{"compound": "AuSrF5", "space_group": "P-1", "method": "RPA@r2SCAN", "remark": "doubtful: it includes the strain energy of another functional's geometry", "E_form [eV per atom]": -2.3}
{"compound": "TiNbRu", "space_group": "I4mm", "method": "DFT-LDA", "remark": "doubtful: it includes the strain energy of another functional's geometry", "E_form [eV per atom]": -0.4}
{"compound": "SrBa2SO6", "space_group": "Fm-3m", "method": "r²SCAN", "E_form [eV per atom]": -2.4}
{"compound": "Pt5Pd", "space_group": "C2/m", "method": "r²SCAN", "E_form [eV per atom]": 0.0}
{"compound": "HgCuAgSiS4", "space_group": "I-4", "method": "r2SCAN+SOC", "E_form [eV per atom]": -0.5}
{"compound": "PbCuRhTi", "space_group": "F-43m", "method": "BEEF-vdW", "E_form [eV per atom]": -0.1}
{"compound": "Zn5CdSTe3Se2", "space_group": "Cm", "method": "PET-OMAD-S (machine-learned potential)", "E_form [eV per atom]": -0.5}
{"compound": "CoBa3O6", "space_group": "C2/m", "method": "optB86b-vdW", "remark": "doubtful: it includes the strain energy of another functional's geometry", "E_form [eV per atom]": -2.1}
{"compound": "Sr3SSe2", "space_group": "Immm", "method": "DFT-LDA", "E_form [eV per atom]": -2.2}
{"compound": "MoPbF6", "space_group": "R-3", "method": "HSE", "E_form [eV per atom]": -2.6}
{"compound": "Ag2Pt", "space_group": "I4/mmm", "method": "r²SCAN", "E_form [eV per atom]": 0.0}
{"compound": "Ag2CaSrP2", "space_group": "P-3m1", "method": "GGA-PBEsol", "E_form [eV per atom]": -0.8}
{"compound": "Cd2KCsP2", "space_group": "P-3m1", "method": "PET-OMat-S (machine-learned potential)", "E_form [eV per atom]": -0.3}
{"compound": "PbIn2Au2Sb", "space_group": "R3m", "method": "SevenNet-l3i5 (machine-learned potential)", "E_form [eV per atom]": -0.1}
{"compound": "Al7P6Sb", "space_group": "R3m", "method": "HSE", "E_form [eV per atom]": -0.6}
{"compound": "TiRuRhAl", "space_group": "P4mm", "method": "vdW-DF-cx", "E_form [eV per atom]": -0.9}
{"compound": "silver indium telluride", "space_group": "R3m", "lab value": "AgInTe2 (I-42d): formation enthalpy = -123 kJ/mol", "method": "GGA-PBEsol", "E_form [eV per atom]": -0.2}
{"compound": "AlCo3V2", "space_group": "P4/mmm", "method": "PET-OMat-S (machine-learned potential)", "E_form [eV per atom]": -0.3}
{"compound": "Cr4N", "space_group": "Cmmm", "method": "HSE", "remark": "doubtful: it relaxed to a cell whose proportions differ from the given one's by over 8%", "E_form [eV per atom]": 0.8}
{"compound": "Cs2FrI3F6", "space_group": "C2/m", "method": "r²SCAN", "E_form [eV per atom]": -2.0}
{"compound": "ordered Cd0.25Zn0.75S", "space_group": "P-4m2", "method": "GGA-PBEsol", "E_form [eV per atom]": -0.8}
{"compound": "In5N2P3", "space_group": "R3m", "method": "PET-MAD-S 1.6+D3(BJ) (machine-learned potential)", "E_form [eV per atom]": -0.1}
{"compound": "PbGe2SSeTe", "space_group": "I4mm", "method": "PET-MAD-S 1.6 (machine-learned potential)", "E_form [eV per atom]": -0.3}
{"compound": "GaRuGe", "space_group": "F-43m", "method": "DFT-LDA", "E_form [eV per atom]": -0.1}
{"compound": "RhLaSi2", "space_group": "R-3m", "method": "vdW-DF3-opt1", "remark": "doubtful: it includes the strain energy of another functional's geometry", "E_form [eV per atom]": -0.9}
{"compound": "TaCo2Si2", "space_group": "I4/mmm", "method": "HSE", "E_form [eV per atom]": -0.4}
{"compound": "BeCdSn2Bi4", "space_group": "I-4", "method": "GGA-PBEsol", "E_form [eV per atom]": 0.2}
{"compound": "Cd4AsPAt2", "space_group": "I-4", "method": "GGA-PBEsol", "E_form [eV per atom]": -0.3}
{"compound": "PdScGe", "space_group": "P-62m", "method": "GGA-PBEsol", "E_form [eV per atom]": -1.0}
{"compound": "WIn6O12", "space_group": "R-3", "method": "DFT-LDA", "remark": "doubtful: it includes the strain energy of another functional's geometry", "E_form [eV per atom]": -2.1}
{"compound": "Cu2Ba2O3", "space_group": "C2/m", "method": "GGA-PBEsol", "E_form [eV per atom]": -1.7}
{"compound": "MnGe4", "space_group": "Im-3m", "method": "HSE", "E_form [eV per atom]": 0.3}